Calculated properties

HSE06 gives Bi1 I2 La1 O2 [P4mm] a theoretical energy gap of 2.33 eV.
HSE06 predicts that H2 O4 Rh1 Tl1 [C2/c] has a theoretical energy gap of 2.24 eV.
HSE06 predicts that Ge17Se2 [P-4m2] has a theoretical energy gap of 0.12 eV.
HSE06 gives Al1 Au1 Te4 Zn2 [I-42m] a theoretical energy gap of 1.67 eV.